DFT results

| crystal | case | method | remark | result |
|---|---|---|---|---|
| the reaction NH3* → NH2* + H* on Ir(111) precovered with 2.5 Me-amd per nm² | 1.61 nm² cell, Me-amd: N,N'-dimethylacetamidinate | harmonic transition-state theory on r²SCAN+rVV10//rev-vdW-DF2 | the same calculation in rev-vdW-DF2 missed its lab check on clean surfaces' barriers | log10 of the forward rate constant in s⁻¹ (200 °C) 3.1; log10 of the forward rate constant in s⁻¹ (300 °C) 4.9; log10 of the forward rate constant in s⁻¹ (400 °C) 6.1; log10 of the backward rate constant in s⁻¹ (300 °C, per site at unit coverages) 5.0 |
| surface reaction Zn(C2H5)2_ads → Zn(C2H5)_ads + C2H5_ads on Ru(0001) with an O precoverage of 9.8 × 10¹⁴ atoms/cm² | 1.02 nm² cell | harmonic transition-state theory on optB88-vdW//rev-vdW-DF2 | the same calculation in rev-vdW-DF2 missed its lab check on clean surfaces' barriers; it may split as it lands; may be too fast, as any rise to the separated fragments isn't counted | log10 of the forward rate constant in s⁻¹ (200 °C) 12.4; log10 of the forward rate constant in s⁻¹ (300 °C) 12.5; log10 of the forward rate constant in s⁻¹ (400 °C) 12.5 |
| MoF6* → MoF5* + F* on Mo(110) precovered with 10.7 CO/nm² | 1.12 nm² cell | harmonic transition-state theory on r²SCAN+rVV10//rev-vdW-DF2 | the same calculation in rev-vdW-DF2 missed its lab check on clean surfaces' barriers; may be too fast, as any rise to the separated fragments isn't counted | log10 of the forward rate constant in s⁻¹ (200 °C) 9.4; log10 of the forward rate constant in s⁻¹ (300 °C) 9.9; log10 of the forward rate constant in s⁻¹ (400 °C) 10.2 |
| surface reaction SiCl3N(CH3)2* → N(CH3)2* + SiCl3* on tetragonal MoSi2(110) (Mo/Si termination) | - | harmonic transition-state theory on optB88-vdW//rev-vdW-DF2 | the same calculation in rev-vdW-DF2 missed its lab check on barriers; only an estimate, as no saddle converged | log10 of the forward rate constant in s⁻¹ (200 °C) 5.0; log10 of the forward rate constant in s⁻¹ (300 °C) 6.5; log10 of the forward rate constant in s⁻¹ (400 °C) 7.6; log10 of the backward rate constant in s⁻¹ (300 °C, per site at unit coverages) 4.1; log10 of the reaction probability per collision from the gas (300 °C) 0.0 |
| bond scission in adsorbed Ti(CH3)Cl3 yielding Ti(CH3)Cl2* + Cl* on the Si/Ti-terminated (131) plane of the C54 polymorph of TiSi2 (Miller indices for a < b < c) | - | harmonic transition-state theory on RPBE//rev-vdW-DF2 | the barrier may be too low, as DFT didn't follow the whole path; it probably has a faster way to split | log10 of the forward rate constant in s⁻¹ (200 °C) 11.6; log10 of the forward rate constant in s⁻¹ (300 °C) 11.8; log10 of the forward rate constant in s⁻¹ (400 °C) 11.9; log10 of the backward rate constant in s⁻¹ (300 °C, per site at unit coverages) -0.3; log10 of the reaction probability per collision from the gas (300 °C) 0.0 |
| the reaction Al(CH3)Br* → Al(CH3)* + Br* on Al-terminated D023-ZrAl3(110) | - | harmonic transition-state theory on RPBE//rev-vdW-DF2 | - | log10 of the forward rate constant in s⁻¹ (200 °C) 11.8; log10 of the forward rate constant in s⁻¹ (300 °C) 11.9; log10 of the forward rate constant in s⁻¹ (400 °C) 12.0; log10 of the backward rate constant in s⁻¹ (300 °C, per site at unit coverages) 10.4 |
| CH3F* → CH3* + F* step on the (101) face of Al/Cu-terminated θ-CuAl2 | - | harmonic transition-state theory on optB88-vdW//rev-vdW-DF2 | the same calculation in rev-vdW-DF2 missed its lab check on barriers | log10 of the forward rate constant in s⁻¹ (200 °C) 9.2; log10 of the forward rate constant in s⁻¹ (300 °C) 9.8; log10 of the forward rate constant in s⁻¹ (400 °C) 10.2; log10 of the backward rate constant in s⁻¹ (300 °C, per site at unit coverages) -9.7; log10 of the reaction probability per collision from the gas (300 °C) -2.2 |
| the reaction W(CH3)6* → W(CH2)(CH3)5* + H* on Si-terminated tetragonal WSi2(112) precovered with 4.8 CH3 per nm² | 1.24 nm² cell | harmonic transition-state theory on rev-vdW-DF2 | this method missed its lab check on clean surfaces' barriers; a lower path, on which other bonds change too, may exist; may be too fast, as any rise to the separated fragments isn't counted | log10 of the forward rate constant in s⁻¹ (200 °C) -10.0; log10 of the forward rate constant in s⁻¹ (300 °C) -6.0; log10 of the forward rate constant in s⁻¹ (400 °C) -3.1; log10 of the reaction probability per collision from the gas (300 °C, if the layer doesn't block it) -20.0 |
| elementary step Mo(NH)(PF3)2* → Mo(NH)(PF3)* + PF3* on the Mo/N termination of β-Mo2N(001) | - | harmonic transition-state theory on r²SCAN+rVV10//rev-vdW-DF2 | the same calculation in rev-vdW-DF2 missed its lab check on barriers; only an estimate, as no saddle converged | log10 of the forward rate constant in s⁻¹ (200 °C) 7.8; log10 of the forward rate constant in s⁻¹ (300 °C) 8.7; log10 of the forward rate constant in s⁻¹ (400 °C) 9.3; log10 of the backward rate constant in s⁻¹ (300 °C, per site at unit coverages) 7.8 |
| reaction RhO(EtCp)* → Rh(EtCp)* + O* on Rh(100) | - | harmonic transition-state theory on r²SCAN+rVV10//rev-vdW-DF2 | the same calculation in rev-vdW-DF2 missed its lab check on barriers; a bond is so stretched that an adsorbate may be little more than its pieces | log10 of the forward rate constant in s⁻¹ (200 °C) 9.1; log10 of the forward rate constant in s⁻¹ (300 °C) 9.7; log10 of the forward rate constant in s⁻¹ (400 °C) 10.1 |
| reaction Pt(CH2CHCH2)2* → Pt(CH2CHCH2)(CH2CHCH)* + H* on Si-terminated PtSi(011) (axes b < a < c) precovered with 3.8 N(CH3)2 per nm² | 1.58 nm² cell | harmonic transition-state theory on optB88-vdW//rev-vdW-DF2 | the same calculation in rev-vdW-DF2 missed its lab check on clean surfaces' barriers; may be too fast, as any rise to the separated fragments isn't counted | log10 of the forward rate constant in s⁻¹ (200 °C) -1.8; log10 of the forward rate constant in s⁻¹ (300 °C) 0.7; log10 of the forward rate constant in s⁻¹ (400 °C) 2.6; log10 of the reaction probability per collision from the gas (300 °C, if the layer doesn't block it) -1.0 |
| the reaction CH3C(CH)C(CH2)CH3* → CH3C(CH)C(CH)CH3* + H* on Al/Ru-terminated RuAl(110) | - | harmonic transition-state theory on RPBE//rev-vdW-DF2 | - | log10 of the forward rate constant in s⁻¹ (200 °C) 9.0; log10 of the forward rate constant in s⁻¹ (300 °C) 9.7; log10 of the forward rate constant in s⁻¹ (400 °C) 10.2; log10 of the backward rate constant in s⁻¹ (300 °C, per site at unit coverages) 4.8 |
| the reaction CH3O* → CH3* + O* on Si-terminated HfSi(210) (axes b < c < a) | - | harmonic transition-state theory on optB88-vdW//rev-vdW-DF2 | the same calculation in rev-vdW-DF2 missed its lab check on barriers; a structure isn't fully relaxed | log10 of the forward rate constant in s⁻¹ (200 °C) -0.5; log10 of the forward rate constant in s⁻¹ (300 °C) 1.8; log10 of the forward rate constant in s⁻¹ (400 °C) 3.4; log10 of the backward rate constant in s⁻¹ (300 °C, per site at unit coverages) -4.7 |
| reaction Al(N(CH3)2)(acac)* → Al(acac)* + N(CH3)2* on Al-terminated Ni2Al3(10-11) | acac: acetylacetonate | harmonic transition-state theory on r²SCAN+rVV10//rev-vdW-DF2 | the same calculation in rev-vdW-DF2 missed its lab check on barriers | log10 of the forward rate constant in s⁻¹ (200 °C) 3.9; log10 of the forward rate constant in s⁻¹ (300 °C) 5.6; log10 of the forward rate constant in s⁻¹ (400 °C) 6.8; log10 of the backward rate constant in s⁻¹ (300 °C, per site at unit coverages) 7.7 |
| reaction SiH3N(CH3)2* → N(CH3)2* + SiH3* on Co/Si-terminated CoSi(100) precovered with 1.9 (EtCp) per nm² | 1.56 nm² cell | harmonic transition-state theory on RPBE//rev-vdW-DF2 | an adsorbed state may be short-lived; it may split as it lands; only an estimate, as no saddle converged; may be too fast, as any rise to the separated fragments isn't counted | log10 of the forward rate constant in s⁻¹ (200 °C) 7.5; log10 of the forward rate constant in s⁻¹ (300 °C) 8.6; log10 of the forward rate constant in s⁻¹ (400 °C) 9.3 |
| the reaction Mo(Cp)* → Mo(cyclo[CCHCHCHCH])* + H* on Si-terminated Mo5Si3(110) | - | harmonic transition-state theory on optB88-vdW//rev-vdW-DF2 | the same calculation in rev-vdW-DF2 missed its lab check on barriers | log10 of the forward rate constant in s⁻¹ (200 °C) -2.8; log10 of the forward rate constant in s⁻¹ (300 °C) -0.2; log10 of the forward rate constant in s⁻¹ (400 °C) 1.7; log10 of the backward rate constant in s⁻¹ (300 °C, per site at unit coverages) 5.1 |
| elementary step CH3N(CH2)CH2* + * → CH3N(CH)CH2* + H* on NiAl(100) with Al termination | - | harmonic transition-state theory on rev-vdW-DF2 | this method missed its lab check on barriers | log10 of the forward rate constant in s⁻¹ (200 °C) 2.7; log10 of the forward rate constant in s⁻¹ (300 °C) 4.7; log10 of the forward rate constant in s⁻¹ (400 °C) 6.1; log10 of the backward rate constant in s⁻¹ (300 °C, per site at unit coverages) 3.1 |
| bond scission of adsorbed CH3CHOH that gives CH2CHOH* and H* on platinum (111) | - | harmonic transition-state theory on RPBE//rev-vdW-DF2 | - | log10 of the forward rate constant in s⁻¹ (200 °C) 3.7; log10 of the forward rate constant in s⁻¹ (300 °C) 5.2; log10 of the forward rate constant in s⁻¹ (400 °C) 6.3; log10 of the backward rate constant in s⁻¹ (300 °C, per site at unit coverages) 5.0 |
| SiH2Cl2* → SiHCl2* + H* step on Si-terminated NiSi2(111) at a CH2CHCH2 precoverage of 5.2 nm⁻² | 1.15 nm² cell | harmonic transition-state theory on r²SCAN+rVV10//rev-vdW-DF2 | the same calculation in rev-vdW-DF2 missed its lab check on clean surfaces' barriers; the surface itself rearranges; the layer has a lower arrangement that the search missed; the barrier may be too high, as the path starts above the reactants' lowest state; the layer rearranges into a higher form than its reference, and a lower one may exist; the search may have missed a lower arrangement of the layer | log10 of the forward rate constant in s⁻¹ (200 °C) -6.1; log10 of the forward rate constant in s⁻¹ (300 °C) -3.0; log10 of the forward rate constant in s⁻¹ (400 °C) -0.9; log10 of the backward rate constant in s⁻¹ (300 °C, per site at unit coverages) -4.4 |
| HI_ads + O_ads -> OH_ads + I_ads on CoSi2(110) (mixed Co/Si-terminated) | - | harmonic transition-state theory on RPBE//rev-vdW-DF2 | a lower minimum lies just before the saddle | log10 of the forward rate constant in s⁻¹ (200 °C, per site at unit coverages) 12.1; log10 of the forward rate constant in s⁻¹ (300 °C, per site at unit coverages) 12.0; log10 of the forward rate constant in s⁻¹ (400 °C, per site at unit coverages) 11.9 |
| reaction AlH3(N(CH3)3)* → AlH2(N(CH3)3)* + H* on Al/Co-terminated CoAl(110) precovered with 6.6 Cl per nm² | 0.91 nm² cell | harmonic transition-state theory on RPBE//rev-vdW-DF2 | the layer rearranges into a higher form than its reference, and a lower one may exist; may be too fast, as any rise to the separated fragments isn't counted | log10 of the forward rate constant in s⁻¹ (200 °C) 12.8; log10 of the forward rate constant in s⁻¹ (300 °C) 12.9; log10 of the forward rate constant in s⁻¹ (400 °C) 13.0; log10 of the reaction probability per collision from the gas (300 °C, if the layer doesn't block it) 0.0 |
| reaction Al(acac)(CH3)2* → Al(acac)(CH3)* + CH3* on Al/Cu-terminated η2-CuAl(001) (axes b < c < a) | acac: acetylacetonate | harmonic transition-state theory on rev-vdW-DF2 | this method missed its lab check on barriers | log10 of the forward rate constant in s⁻¹ (200 °C) 8.6; log10 of the forward rate constant in s⁻¹ (300 °C) 9.2; log10 of the forward rate constant in s⁻¹ (400 °C) 9.7; log10 of the backward rate constant in s⁻¹ (300 °C, per site at unit coverages) 4.0; log10 of the reaction probability per collision from the gas (300 °C) 0.0 |
| reaction Co(tmeda)* + O* → Co(CH3N(CH3)CH2CHN(CH3)CH3)* + OH* on Co(0001) | tmeda: tetramethylethylenediamine | harmonic transition-state theory on optB88-vdW//rev-vdW-DF2 | the same calculation in rev-vdW-DF2 missed its lab check on barriers | log10 of the forward rate constant in s⁻¹ (200 °C, per site at unit coverages) -5.3; log10 of the forward rate constant in s⁻¹ (300 °C, per site at unit coverages) -2.1; log10 of the forward rate constant in s⁻¹ (400 °C, per site at unit coverages) 0.1; log10 of the backward rate constant in s⁻¹ (300 °C, per site at unit coverages) 4.9 |
| reaction SiHCl3* → SiHCl2* + Cl* on Si-terminated IrSi(011) (axes b < a < c) precovered with 2.5 CH2CHCH2 per nm² | 1.57 nm² cell | harmonic transition-state theory on r²SCAN+rVV10//rev-vdW-DF2 | the same calculation in rev-vdW-DF2 missed its lab check on clean surfaces' barriers; the barrier may be too high, as the path starts above the reactants' lowest state; the layer rearranges into a higher form than its reference, and a lower one may exist; the saddle is mainly another motion than the bond's breaking; further bonds break past the saddle | log10 of the forward rate constant in s⁻¹ (200 °C) 3.1; log10 of the forward rate constant in s⁻¹ (300 °C) 4.6; log10 of the forward rate constant in s⁻¹ (400 °C) 5.7; log10 of the backward rate constant in s⁻¹ (300 °C, per site at unit coverages) -3.2; log10 of the reaction probability per collision from the gas (300 °C, if the layer doesn't block it) -8.0 |